Computed values

Calculations on the (001) surface of CaNiCo2O6 (C2/m) (no spin) with r2SCAN+rVV10 yield a VBM depth below vacuum of 1.99 eV.
With DFT-r2SCAN, we obtain for the (110) surface of Cd2TeS (I-42d) a VBM depth below vacuum of 5.85 eV.
With DFT-r2SCAN, we obtain for Zn2AsI(110) (Pna21) a VBM depth below vacuum of 5.61 eV.
Calculations on V3Nb4TiO10(001) (C2/c) with r2SCAN+U yield a VBM depth below vacuum of 2.77 eV.